tetragonal KScNb2O6 [P4/mmm, No. 123] | DFT (PBEsol) | bulk modulus 195 GPa
cubic PdCo3 [Pm-3m, No. 221] | MACE-MPA-0 (machine-learned potential) | bulk modulus 188 GPa
cubic Ni3Pt [Pm-3m, No. 221], in the unit cell of Ni3Fe | MACE-MPA-0 (machine-learned potential) | bulk modulus 366 GPa
In2AsSb [P-4m2] | PBE+D3 | bulk modulus 45 GPa